Relaxed structures from a DFT study of interstitial F in Zn2SnO4 (P4122)

They can include metastable forms and reference structures, such as a clean host or a free molecule. Learned potentials proposed many of the starting structures, and made any amorphous part.

A periodic cell (FO64Sn16Zn32, charge +3), relaxed in DD-RSH-CAM with forces of up to 0.20 eV/Å left:
113
Lattice="6.133 6.133 -8.6148 6.133 -6.133 -8.6148 -6.133 6.133 -8.6148" pbc="T T T"
Zn 4.679 6.147 -23.687
O 5.986 4.567 -23.613
O 4.478 3.195 -21.622
Zn 6.095 4.756 -21.553
O 4.494 6.043 -21.568
O 7.715 3.19 -21.449
Zn 4.583 7.667 -20.459
O 2.851 4.527 -19.535
O 6.196 4.522 -19.483
Sn 7.575 3.055 -19.401
O 2.904 1.626 -19.276
O 6.152 1.614 -19.338
O 9.014 1.586 -19.269
O 2.857 7.668 -19.169
Zn 4.529 3.941 -18.757
O 4.241 5.767 -17.466
O 1.51 0.083 -17.288
O 7.659 0.121 -17.285
O 1.56 2.925 -17.33
O 7.68 2.956 -17.344
O 1.476 9.103 -17.31
O 4.5 0.065 -17.165
O 10.629 0.109 -17.168
Sn 3.004 1.405 -17.226
Zn 6.086 1.393 -17.226
Sn 9.148 1.473 -17.221
Sn 2.964 7.808 -17.185
O 4.481 2.865 -17.144
F 1.625 6.24 -17.135
O 5.329 5.71 -16.945
Zn 1.466 10.793 -16.098
Zn 1.494 4.321 -15.967
O 3.141 1.614 -15.181
O 9.278 1.595 -15.176
O -0.112 7.721 -15.158
O 3.238 7.652 -15.225
Zn 4.709 0.036 -15.065
O -0.135 1.589 -15.117
O 5.988 1.632 -15.132
Sn -1.517 3.054 -15.061
Sn 4.611 3.082 -15.088
O 5.917 4.657 -15.128
Zn -1.435 6.131 -15.083
Sn -1.491 9.205 -15.054
O 9.301 -1.588 -14.984
O 6.015 -1.538 -15.035
O -0.15 4.542 -15.001
O 3.171 4.574 -14.957
Zn 4.74 6.288 -14.736
Zn 1.492 1.529 -13.987
Zn 7.63 1.566 -14.032
Zn 1.453 7.672 -13.953
O 4.503 -2.925 -13.008
Sn 9.135 -1.45 -12.966
O 4.513 -0.083 -12.981
O -1.662 3.182 -13.008
O 4.521 3.235 -13.036
O -1.635 6.021 -12.986
Sn 3.021 -1.434 -12.911
Zn 6.085 -1.392 -12.922
O 1.533 -0.082 -12.852
O 7.662 -0.074 -12.914
Zn -0.058 4.727 -12.907
Sn 3.007 4.674 -12.892
O 1.531 6.038 -12.869
O 7.652 -2.921 -12.826
O 1.548 3.193 -12.821
O 7.651 3.203 -12.815
Zn 6.069 4.706 -12.839
O 4.505 6.039 -12.84
Zn 4.528 1.55 -11.859
Zn -1.594 7.624 -11.887
Zn 4.531 7.722 -11.77
O 2.889 -1.58 -10.867
Zn 7.469 0.037 -10.919
O -3.25 4.503 -10.866
O 2.879 4.54 -10.864
Sn 7.516 -3.062 -10.771
O 6.208 -1.531 -10.79
Sn 1.418 3.071 -10.778
Sn 7.511 3.09 -10.781
O 0.052 4.553 -10.822
O 6.164 4.559 -10.788
Zn 1.344 6.142 -10.756
O 6.179 -4.543 -10.7
Zn 1.347 0.007 -10.748
O 2.895 1.605 -10.664
O 6.197 1.571 -10.684
O 0.035 1.59 -10.627
Zn 4.548 -1.542 -9.684
Zn -1.574 4.64 -9.736
Zn 4.513 4.626 -9.673
O 1.617 2.997 -8.715
Zn 6.068 -4.729 -8.604
O 4.546 0.109 -8.569
O 1.543 0.152 -8.648
Sn 3.064 1.469 -8.623
Zn 5.986 1.525 -8.641
O 4.493 -3.187 -8.5
Zn 0.153 1.682 -8.505
O -1.574 2.892 -8.495
O 4.503 2.96 -8.5
Zn 1.556 -1.537 -7.58
Zn 1.534 4.653 -7.534
O 3.177 1.597 -6.567
O -0.117 1.631 -6.485
O 3.145 -1.597 -6.356
Sn -1.462 3.132 -6.417
O -2.984 4.514 -6.357
Zn 1.56 1.554 -5.347
Sn 3.011 -1.461 -4.313
O 1.51 -0.11 -4.252
Zn 1.33 0.012 -2.151

A periodic cell (FO64Sn16Zn32, charge +3, net moment 2 μB), relaxed in DD-RSH-CAM with forces of up to 0.13 eV/Å left:
113
Lattice="6.133 6.133 -8.6148 6.133 -6.133 -8.6148 -6.133 6.133 -8.6148" pbc="T T T"
Zn 4.679 6.154 -23.679
O 5.981 4.576 -23.597
O 4.482 3.192 -21.613
O 4.492 6.047 -21.558
Zn 6.099 4.768 -21.544
O 7.724 3.183 -21.442
Zn 4.577 7.674 -20.454
O 2.885 4.506 -19.532
O 6.2 4.51 -19.482
Sn 7.595 3.057 -19.392
O 6.138 1.64 -19.332
O 9.018 1.581 -19.268
O 2.948 1.664 -19.262
O 2.829 7.707 -19.144
Zn 4.563 3.722 -18.875
O 4.055 5.782 -17.647
O 1.52 0.103 -17.291
O 7.664 0.117 -17.284
O 1.572 2.935 -17.325
O 7.688 2.955 -17.335
O 1.412 9.178 -17.313
O 4.506 0.068 -17.153
O 10.636 0.11 -17.165
Sn 3.018 1.417 -17.206
Zn 6.099 1.388 -17.208
Sn 9.154 1.472 -17.216
O 5.134 5.726 -17.18
Sn 2.897 7.92 -17.165
O 4.507 2.869 -17.13
F 1.599 6.301 -17.128
Zn 7.656 4.596 -16.142
Zn 1.519 4.328 -15.961
O 3.156 1.62 -15.17
O 9.291 1.592 -15.172
O -0.111 7.728 -15.157
O 3.226 7.651 -15.241
Zn 4.712 0.024 -15.057
O -0.124 1.589 -15.114
O 6.001 1.6 -15.121
Sn -1.504 3.056 -15.06
Sn 4.653 3.08 -15.066
Zn -1.423 6.125 -15.089
Sn -1.49 9.209 -15.052
O 6.017 -1.561 -15.026
O 9.301 -1.587 -14.975
O -0.132 4.54 -15.006
O 3.198 4.584 -14.958
O 5.984 4.599 -14.999
Zn 4.766 6.209 -14.773
Zn 1.506 1.537 -13.979
Zn 7.642 1.56 -14.029
Zn 1.454 7.667 -13.946
O 4.509 -2.933 -13.007
Sn 9.136 -1.449 -12.958
O 4.517 -0.093 -12.972
O -1.65 3.182 -13.004
O 4.502 3.213 -13.014
O -1.614 6.005 -12.997
Sn 3.023 -1.441 -12.908
Zn 6.089 -1.396 -12.913
O 7.666 -0.074 -12.897
Zn -0.042 4.713 -12.909
Sn 3.022 4.674 -12.887
Zn 6.093 4.71 -12.887
O 1.537 6.036 -12.863
O 4.507 6.049 -12.857
O 7.652 -2.924 -12.827
O 1.542 -0.082 -12.847
O 1.55 3.2 -12.815
O 7.67 3.193 -12.816
Zn 4.51 1.546 -11.855
Zn -1.587 7.593 -11.917
Zn 4.541 7.709 -11.774
O 2.902 -1.579 -10.862
Zn 7.464 0.054 -10.908
O -3.255 4.517 -10.858
O 2.876 4.543 -10.858
Sn 7.527 -3.053 -10.767
O 6.22 -1.521 -10.777
Sn 1.419 3.075 -10.775
Sn 7.488 3.113 -10.799
O 0.054 4.559 -10.818
O 6.15 4.578 -10.814
Zn 1.348 6.144 -10.754
O 6.194 -4.537 -10.699
Zn 1.352 -0.001 -10.732
O 2.883 1.598 -10.652
O 6.183 1.583 -10.684
O 0.031 1.59 -10.626
Zn 4.553 -1.542 -9.672
Zn 4.511 4.629 -9.676
Zn -1.573 4.653 -9.733
Zn 5.958 1.533 -8.651
O 1.605 2.996 -8.711
Zn 6.073 -4.721 -8.603
O 1.53 0.144 -8.631
O 4.539 0.111 -8.563
Sn 3.046 1.46 -8.607
O 4.504 -3.192 -8.498
Zn 0.14 1.676 -8.532
O -1.591 2.917 -8.497
O 4.487 2.962 -8.497
Zn 1.532 4.648 -7.531
Zn -4.677 4.706 -7.463
O 3.179 1.597 -6.556
O -0.131 1.584 -6.522
Sn -1.457 3.106 -6.409
O -2.981 4.501 -6.356
O 3.162 -1.597 -6.347
Zn 1.559 1.548 -5.351
Sn 3.02 -1.466 -4.306
O 1.542 -0.092 -4.236
Zn 1.335 0.014 -2.153

A periodic cell (FO64Sn16Zn32, charge +2, net moment 1 μB), relaxed in DD-RSH-CAM with forces of up to 0.13 eV/Å left:
113
Lattice="6.133 6.133 -8.6148 6.133 -6.133 -8.6148 -6.133 6.133 -8.6148" pbc="T T T"
Zn 4.685 6.148 -23.686
O 5.99 4.567 -23.619
O 4.483 3.194 -21.63
O 4.491 6.042 -21.571
Zn 6.09 4.753 -21.545
O 7.707 3.184 -21.443
Zn 4.562 7.669 -20.455
O 2.838 4.533 -19.543
O 6.191 4.522 -19.479
Sn 7.566 3.051 -19.392
O 2.9 1.621 -19.269
O 6.171 1.591 -19.335
O 9.021 1.587 -19.269
O 2.82 7.7 -19.219
Zn 4.52 4.133 -18.627
O 4.031 5.958 -17.597
O 1.523 0.092 -17.281
O 7.667 0.108 -17.278
O 1.563 2.935 -17.327
O 7.681 2.948 -17.336
O 1.484 9.089 -17.316
O 4.504 0.072 -17.169
O 10.636 0.106 -17.169
Sn 3.019 1.429 -17.221
Zn 6.093 1.39 -17.228
Sn 9.152 1.471 -17.22
Sn 2.976 7.776 -17.214
O 4.501 2.889 -17.131
F 1.536 6.252 -17.14
O 5.154 5.902 -16.98
Zn 7.64 4.593 -16.146
Zn 1.477 10.782 -16.107
Zn 1.515 4.351 -15.979
O 3.153 1.613 -15.178
O 9.29 1.596 -15.175
O -0.108 7.725 -15.151
O 3.223 7.655 -15.236
Zn 4.7 0.02 -15.067
O -0.128 1.591 -15.117
O 5.994 1.594 -15.132
Sn -1.507 3.062 -15.06
Sn 4.648 3.081 -15.072
Zn -1.425 6.134 -15.078
Sn -1.487 9.203 -15.057
O 9.3 -1.592 -14.985
O -0.133 4.544 -15.005
O 3.189 4.567 -14.96
O 6.014 4.564 -14.961
Zn 4.797 6.205 -14.82
Zn 1.504 1.533 -13.984
Zn 7.636 1.569 -14.033
Zn 1.487 7.666 -13.973
O 4.495 -2.932 -13.012
Sn 9.139 -1.457 -12.964
O 4.51 -0.093 -12.977
O -1.643 3.187 -13.004
O 4.496 3.198 -13.016
O -1.614 6.031 -12.974
Sn 3.017 -1.445 -12.911
Zn 6.077 -1.409 -12.934
O 1.533 -0.088 -12.855
O 7.654 -0.085 -12.932
Zn -0.044 4.73 -12.905
Sn 3.026 4.671 -12.895
Zn 6.101 4.703 -12.881
O 1.544 6.035 -12.873
O 4.514 6.041 -12.879
O 7.652 -2.924 -12.829
O 1.55 3.197 -12.818
O 7.681 3.195 -12.813
Zn 4.516 1.542 -11.853
Zn -1.589 7.646 -11.864
Zn 4.537 7.703 -11.793
O 2.886 -1.588 -10.867
Zn 7.452 0.043 -10.939
O -3.245 4.515 -10.856
O 2.88 4.539 -10.861
Sn 7.521 -3.06 -10.771
O 6.198 -1.537 -10.799
Sn 1.417 3.061 -10.775
Sn 7.513 3.092 -10.79
O 0.058 4.549 -10.814
O 6.169 4.564 -10.8
Zn 1.357 6.134 -10.757
O 6.18 -4.541 -10.699
Zn 1.339 -0.007 -10.729
O 2.889 1.595 -10.656
O 6.182 1.576 -10.693
O 0.034 1.582 -10.649
Zn 4.543 -1.539 -9.681
Zn -1.572 4.626 -9.721
Zn 4.519 4.622 -9.681
O 1.597 2.973 -8.711
Zn 6.075 -4.729 -8.604
O 1.564 0.122 -8.638
O 4.552 0.109 -8.566
Sn 3.057 1.456 -8.613
Zn 5.99 1.524 -8.643
O 4.5 -3.188 -8.5
Zn 0.13 1.606 -8.512
O -1.583 2.892 -8.505
O 4.5 2.959 -8.503
Zn 1.521 4.629 -7.533
O 3.185 1.593 -6.56
O -0.103 1.622 -6.464
Sn -1.474 3.095 -6.422
O -2.983 4.507 -6.359
O -0.134 4.572 -6.425
O 3.166 -1.59 -6.347
Zn 1.561 1.551 -5.346
Sn 3.028 -1.455 -4.304
O 1.545 -0.093 -4.232
Zn 1.346 0.014 -2.152

A periodic cell (FO64Sn16Zn32, charge +1), relaxed in DD-RSH-CAM with forces of up to 0.18 eV/Å left:
113
Lattice="6.133 6.133 -8.6148 6.133 -6.133 -8.6148 -6.133 6.133 -8.6148" pbc="T T T"
Zn 4.691 6.146 -23.687
O 5.993 4.565 -23.627
O 4.485 3.202 -21.639
O 4.49 6.041 -21.579
Zn 6.088 4.75 -21.537
O 7.697 3.191 -21.437
Zn 4.545 7.669 -20.453
O 2.832 4.539 -19.545
O 6.188 4.527 -19.466
Sn 7.557 3.051 -19.388
O 2.892 1.613 -19.273
O 6.182 1.576 -19.338
O 9.028 1.585 -19.275
O 2.807 7.72 -19.26
Zn 4.522 4.332 -18.488
O 3.884 5.955 -17.532
O 1.534 0.095 -17.279
O 7.678 0.1 -17.278
O 1.564 2.939 -17.337
O 7.682 2.937 -17.338
O 1.501 9.068 -17.327
O 4.505 0.076 -17.179
O 10.641 0.109 -17.174
Sn 3.029 1.44 -17.226
Zn 6.094 1.387 -17.23
Sn 9.155 1.471 -17.227
Sn 2.998 7.72 -17.225
O 4.51 2.894 -17.121
F 1.423 6.246 -17.147
O 5.117 6.026 -16.847
Zn 7.629 4.589 -16.147
Zn 1.491 10.762 -16.119
Zn 1.537 4.401 -16.018
O 3.16 1.601 -15.179
O 9.297 1.596 -15.18
O 3.18 7.7 -15.215
Zn 4.693 0.008 -15.071
O -0.125 1.587 -15.121
O 5.995 1.571 -15.133
Sn -1.496 3.066 -15.065
Sn 4.662 3.073 -15.066
Zn -1.418 6.136 -15.077
O -0.112 7.725 -15.144
Sn -1.487 9.201 -15.061
O 9.296 -1.594 -14.987
O -0.121 4.549 -15.014
O 3.183 4.534 -14.949
O 6.076 4.488 -14.909
Zn 4.826 6.165 -14.899
Zn 1.51 1.54 -13.983
Zn 7.635 1.574 -14.034
Zn 1.504 7.675 -13.985
O 4.494 -2.927 -13.013
Sn 9.138 -1.459 -12.957
O 4.508 -0.099 -12.97
O -1.634 3.193 -13.014
O 4.493 3.188 -13.008
O -1.609 6.034 -12.966
Sn 3.018 -1.45 -12.912
Zn 6.08 -1.413 -12.939
O 1.535 -0.091 -12.859
O 7.658 -0.087 -12.941
Zn -0.036 4.733 -12.908
Sn 3.032 4.666 -12.905
Zn 6.108 4.704 -12.882
O 1.553 6.033 -12.877
O 4.518 6.035 -12.922
O 7.658 -2.922 -12.827
O 1.55 3.199 -12.811
O 7.697 3.193 -12.809
Zn 4.516 1.54 -11.853
Zn -1.586 7.667 -11.853
Zn 4.543 7.693 -11.822
O 2.888 -1.593 -10.867
Zn 7.46 0.045 -10.942
O -3.236 4.528 -10.856
O 2.882 4.538 -10.865
Sn 7.525 -3.055 -10.778
O 6.192 -1.537 -10.799
Sn 1.41 3.056 -10.771
Sn 7.521 3.095 -10.788
O 0.06 4.549 -10.813
O 6.171 4.566 -10.803
Zn 1.362 6.13 -10.762
O 6.181 -4.541 -10.706
Zn 1.339 -0.013 -10.724
O 0.037 1.575 -10.689
O 2.894 1.6 -10.654
O 6.178 1.581 -10.706
Zn 4.54 -1.534 -9.678
Zn -1.57 4.607 -9.706
Zn 4.521 4.62 -9.686
O 1.566 2.94 -8.713
Zn 6.085 -4.729 -8.608
O 1.612 0.092 -8.65
O 4.554 0.117 -8.566
Zn 0.077 1.504 -8.55
Sn 3.05 1.46 -8.608
Zn 5.993 1.536 -8.649
O 4.504 -3.191 -8.501
O -1.606 2.906 -8.509
O 4.493 2.964 -8.504
Zn 1.505 4.605 -7.54
O 3.186 1.595 -6.56
O -0.079 1.645 -6.429
Sn -1.481 3.074 -6.435
O -2.98 4.523 -6.355
O -0.142 4.568 -6.425
O 3.179 -1.587 -6.346
Zn 1.559 1.553 -5.343
Sn 3.035 -1.456 -4.301
O 1.559 -0.092 -4.227
Zn 1.358 0.015 -2.152

A periodic cell (FO64Sn16Zn32, net moment 1 μB), relaxed in DD-RSH-CAM with forces of up to 0.16 eV/Å left:
113
Lattice="6.133 6.133 -8.6148 6.133 -6.133 -8.6148 -6.133 6.133 -8.6148" pbc="T T T"
Zn 4.737 6.123 -23.69
O 4.557 3.201 -21.635
O 4.58 6.035 -21.568
Sn 3.101 4.681 -21.526
Zn 6.164 4.741 -21.536
O 7.754 3.203 -21.423
O 2.951 4.537 -19.469
Sn 7.575 3.051 -19.381
O 6.235 4.55 -19.427
O 2.964 1.552 -19.304
O 6.227 1.565 -19.341
O 9.062 1.59 -19.267
O 2.941 7.743 -19.285
Zn 4.608 4.583 -18.281
O 1.585 0.063 -17.29
O 7.696 0.074 -17.286
O 1.677 2.838 -17.342
O 7.71 2.924 -17.328
O 1.638 6.294 -17.262
O 1.607 9.088 -17.333
O 4.576 0.065 -17.191
O 10.69 0.081 -17.177
Zn 0.014 1.397 -17.214
Sn 3.095 1.403 -17.243
Zn 6.134 1.405 -17.223
Sn 9.175 1.412 -17.205
O 4.565 6.235 -17.179
Zn -0.003 7.477 -17.22
Sn 3.091 7.621 -17.227
O 4.563 2.909 -17.132
Zn 1.45 4.578 -16.217
Zn 7.645 4.584 -16.136
O 3.211 1.558 -15.184
O 3.213 7.74 -15.172
Zn 4.697 0.008 -15.092
O 9.316 1.549 -15.146
O -0.091 1.571 -15.122
O 6.033 1.576 -15.118
Sn 4.659 3.058 -15.083
Zn 4.717 6.131 -15.077
O -0.091 7.71 -15.117
Sn -1.437 9.202 -15.07
O 3.215 -1.59 -14.962
O 9.35 -1.582 -14.964
Sn -1.475 3.036 -15.04
O -0.126 4.536 -14.977
O 3.176 4.523 -14.988
O 6.016 4.55 -15.023
Zn -1.418 6.137 -15.048
O -0.075 10.688 -15.011
Zn 1.555 1.538 -14.004
Zn 7.672 1.566 -13.997
Zn 1.554 7.68 -14.002
Zn 6.2 -1.339 -13.119
O 4.559 -2.928 -13.029
O 4.578 -0.091 -12.981
O -1.626 3.191 -13.007
O 4.526 3.194 -13.029
O -1.599 6.034 -12.976
O 4.54 6.044 -12.97
Sn 3.098 -1.454 -12.903
O 1.612 -0.095 -12.859
O 7.75 -0.084 -12.889
Zn -0.008 4.736 -12.927
Sn 3.053 4.68 -12.942
Zn 6.112 4.729 -12.92
O 1.572 6.042 -12.879
O 7.746 -2.918 -12.822
O 1.591 3.191 -12.827
O 7.699 3.204 -12.805
Zn -1.53 7.67 -11.863
Zn -1.543 1.546 -11.843
Zn 4.586 1.542 -11.835
O 6.346 -1.572 -11.124
O -3.211 4.538 -10.87
O 2.92 4.539 -10.884
Sn 7.655 -3.106 -10.76
O 2.926 -1.596 -10.847
Zn 1.397 0.004 -10.757
Zn 7.616 0.036 -10.763
Sn 1.446 3.064 -10.787
Sn 7.571 3.07 -10.753
O 0.087 4.549 -10.838
O 6.207 4.549 -10.818
Zn 1.398 6.125 -10.778
O 6.234 -4.526 -10.71
O 0.092 1.577 -10.718
O 6.231 1.556 -10.705
O 2.929 1.603 -10.646
Zn -1.543 4.574 -9.713
Zn 4.575 4.585 -9.692
Zn 4.286 -1.538 -9.44
F 6.175 -1.59 -9.131
O 1.574 0.095 -8.651
O 1.569 2.953 -8.725
Zn -0.002 1.392 -8.613
Sn 3.026 1.506 -8.58
O 4.466 0.16 -8.481
O -1.577 2.942 -8.511
O 4.527 2.956 -8.497
O 4.437 -3.259 -8.449
Zn -4.579 4.58 -7.536
Zn 1.572 4.586 -7.547
O -0.092 1.58 -6.506
O 3.176 1.641 -6.533
Sn -1.45 3.061 -6.459
O -0.091 4.557 -6.466
O 3.17 -1.616 -6.345
Zn 1.538 1.548 -5.37
Sn 3.045 -1.454 -4.299
O 1.558 -0.092 -4.25
Zn -1.547 1.554 -3.223
Zn 1.379 -0.013 -2.149

A periodic cell (FO64Sn16Zn32, charge -1), relaxed in DD-RSH-CAM:
113
Lattice="6.133 6.133 -8.6148 6.133 -6.133 -8.6148 -6.133 6.133 -8.6148" pbc="T T T"
Zn 4.738 6.141 -23.681
O 4.566 3.211 -21.642
O 4.573 6.03 -21.578
Sn 3.08 4.677 -21.527
Zn 6.143 4.727 -21.534
O 7.729 3.2 -21.428
Zn 4.575 7.681 -20.477
O 2.943 4.539 -19.477
Sn 7.587 3.056 -19.377
O 6.236 4.551 -19.422
O 2.931 1.561 -19.319
O 6.221 1.573 -19.347
O 9.046 1.569 -19.271
O 2.941 7.756 -19.296
Zn 4.589 4.58 -18.295
O 1.702 2.835 -17.357
O 1.58 0.062 -17.294
O 7.689 0.066 -17.274
Sn 3.09 1.405 -17.265
O 7.693 2.909 -17.33
O 1.64 6.302 -17.289
O 1.602 9.093 -17.346
O 4.575 0.066 -17.19
O 10.684 0.063 -17.17
Zn 6.132 1.409 -17.232
Sn 9.175 1.405 -17.2
O 4.566 6.235 -17.187
Sn 3.091 7.622 -17.25
O 4.571 2.909 -17.134
Zn 7.674 4.58 -16.17
Zn 1.542 10.718 -16.161
Zn 1.525 4.606 -16.131
O 3.218 1.568 -15.194
O 3.209 7.733 -15.188
Zn 4.723 0.005 -15.074
O -0.081 1.588 -15.134
O 6.043 1.573 -15.117
O 9.333 1.561 -15.146
Sn -1.445 3.079 -15.091
Sn 4.676 3.056 -15.088
Zn -1.384 6.117 -15.093
Zn 4.731 6.134 -15.085
O -0.088 7.712 -15.125
Sn -1.445 9.203 -15.077
O 3.204 -1.595 -14.973
O 9.338 -1.592 -14.965
O 3.194 4.531 -14.979
O 6.028 4.55 -15.042
O -0.085 10.689 -15.022
O -0.102 4.555 -14.824
Zn 1.56 1.544 -14.012
Zn 7.693 1.553 -13.994
Zn 1.553 7.681 -14.002
O 4.511 -2.954 -13.036
Zn 6.164 -1.371 -12.982
O 4.539 -0.08 -12.986
O -1.65 3.176 -13.028
O 4.534 3.2 -13.037
O 4.545 6.038 -12.978
O -1.619 6.056 -12.965
Sn 3.073 -1.455 -12.92
O 1.586 -0.094 -12.872
O 7.75 -0.077 -12.885
Sn 3.058 4.678 -12.93
Zn 6.121 4.727 -12.931
Zn -0.032 4.761 -12.869
O 1.592 6.053 -12.864
O 7.782 -2.957 -12.821
O 1.619 3.179 -12.814
O 7.698 3.211 -12.822
Zn -1.562 7.686 -11.856
Zn 4.578 1.547 -11.847
Zn 4.571 7.677 -11.838
O 6.232 -1.578 -11.029
O 2.937 -1.602 -10.87
O -3.207 4.54 -10.884
O 2.928 4.538 -10.876
Sn 7.575 -3.053 -10.757
Zn 1.399 0.001 -10.764
Zn 7.514 -0.017 -10.755
Sn 1.452 3.062 -10.78
Sn 7.576 3.07 -10.772
O 0.091 4.551 -10.827
O 6.215 4.556 -10.828
Zn 1.407 6.138 -10.775
O 6.211 -4.544 -10.715
O 0.088 1.583 -10.727
O 2.923 1.6 -10.661
O 6.219 1.579 -10.724
Zn 4.604 -1.528 -9.716
Zn -1.556 4.579 -9.713
Zn 4.589 4.585 -9.689
O 1.565 0.102 -8.663
O 1.573 2.947 -8.724
Zn 6.133 -4.723 -8.617
F 6.135 -1.662 -8.622
O 4.491 0.168 -8.559
Zn -0.001 1.397 -8.617
Zn 6.132 1.359 -8.617
Sn 3.04 1.489 -8.6
O 4.428 -3.296 -8.491
O -1.575 2.947 -8.511
O 4.529 2.96 -8.503
Zn 1.554 4.579 -7.521
O 3.19 1.622 -6.553
O -0.09 1.583 -6.508
Sn -1.454 3.062 -6.454
O 3.186 -1.594 -6.372
O -0.093 4.551 -6.408
Zn 1.556 1.548 -5.372
Sn 3.051 -1.455 -4.321
O 1.558 -0.103 -4.272
Zn 1.392 0.009 -2.168

A periodic cell (FO64Sn16Zn32, net moment 1 μB), relaxed in DD-RSH-CAM with forces of up to 0.18 eV/Å left:
113
Lattice="6.133 6.133 -8.6148 6.133 -6.133 -8.6148 -6.133 6.133 -8.6148" pbc="T T T"
Zn 4.733 6.127 -23.687
O 4.551 3.203 -21.634
O 4.573 6.037 -21.571
Sn 3.091 4.683 -21.528
Zn 6.155 4.739 -21.536
O 7.75 3.203 -21.428
O 2.951 4.535 -19.471
Sn 7.581 3.051 -19.383
O 6.232 4.548 -19.43
O 2.961 1.547 -19.303
O 6.226 1.566 -19.346
O 9.059 1.586 -19.269
O 2.943 7.749 -19.289
Zn 4.608 4.58 -18.281
O 1.582 0.064 -17.288
O 7.693 0.075 -17.287
O 1.695 2.839 -17.342
O 7.703 2.923 -17.331
O 1.634 6.293 -17.274
O 1.601 9.089 -17.334
O 4.58 0.062 -17.191
O 10.685 0.078 -17.176
Zn 0.007 1.396 -17.218
Sn 3.098 1.394 -17.237
Zn 6.133 1.406 -17.226
Sn 9.173 1.414 -17.206
O 4.564 6.235 -17.182
Sn 3.088 7.62 -17.232
O 4.567 2.905 -17.13
Zn 1.468 4.582 -16.209
Zn 7.648 4.584 -16.142
Zn 1.547 10.716 -16.149
O 3.22 1.559 -15.18
O 3.209 7.739 -15.177
Zn 4.711 0.009 -15.086
O 9.316 1.549 -15.145
O -0.093 1.574 -15.127
O 6.035 1.577 -15.115
Sn -1.475 3.045 -15.052
Sn 4.666 3.063 -15.077
Zn -1.412 6.134 -15.06
Zn 4.72 6.132 -15.079
O -0.095 7.713 -15.119
Sn -1.446 9.205 -15.073
O 3.21 -1.592 -14.962
O 9.338 -1.586 -14.962
O -0.123 4.538 -14.972
O 3.178 4.527 -14.989
O 6.02 4.554 -15.025
O -0.083 10.689 -15.012
Zn 1.556 1.539 -14.011
Zn 7.673 1.563 -13.993
Zn 1.551 7.681 -14.005
Zn 6.194 -1.36 -13.12
O 4.57 -2.922 -13.029
O 4.58 -0.095 -12.973
O -1.626 3.19 -13.014
O 4.529 3.198 -13.026
O -1.599 6.038 -12.978
O 4.541 6.048 -12.971
Sn 3.096 -1.455 -12.905
O 1.607 -0.095 -12.865
O 7.735 -0.09 -12.881
Zn -0.009 4.736 -12.93
Sn 3.054 4.68 -12.939
Zn 6.113 4.733 -12.922
O 1.575 6.045 -12.883
O 7.73 -2.914 -12.813
O 1.594 3.189 -12.834
O 7.701 3.206 -12.807
Zn -1.534 7.669 -11.863
Zn -1.543 1.549 -11.847
Zn 4.587 1.545 -11.835
O 6.326 -1.558 -11.065
O 2.923 -1.594 -10.851
O -3.21 4.542 -10.875
O 2.923 4.543 -10.884
Sn 7.655 -3.103 -10.754
Zn 1.393 0.004 -10.762
Zn 7.616 0.047 -10.767
Sn 1.451 3.068 -10.793
Sn 7.572 3.076 -10.755
O 0.087 4.549 -10.842
O 6.209 4.555 -10.82
Zn 1.4 6.127 -10.786
O 6.233 -4.522 -10.704
O 0.094 1.58 -10.723
O 2.926 1.603 -10.651
O 6.229 1.567 -10.709
Zn -1.542 4.576 -9.717
Zn 4.576 4.587 -9.693
Zn 4.301 -1.535 -9.466
F 6.17 -1.622 -9.072
O 1.572 0.096 -8.657
O 1.567 2.951 -8.732
Zn -0.004 1.395 -8.617
Zn 6.129 1.361 -8.608
Sn 3.028 1.505 -8.587
O 4.426 -3.262 -8.454
O 4.472 0.163 -8.496
O -1.58 2.942 -8.515
O 4.527 2.957 -8.499
Zn 1.569 4.584 -7.553
O -0.093 1.582 -6.509
O 3.174 1.638 -6.538
Sn -1.456 3.061 -6.463
O -0.094 4.554 -6.472
O 3.171 -1.609 -6.35
Zn 1.537 1.55 -5.372
Sn 3.047 -1.453 -4.305
O 1.56 -0.09 -4.254
Zn -1.547 1.555 -3.22
Zn 1.384 -0.008 -2.151
